{"compound": "LaSbFe2O6", "space_group": "R3", "method": "DFT-PBEsol", "net magnetization [μB per atom]": 0.60}
{"compound": "cesium tin(IV) iodide (Cs2SnI6)", "space_group": "Fm-3m", "system": "-1% biaxial strain in the (110) plane", "method": "PBE+D3", "calculated E_g (direct) [eV]": 0.209}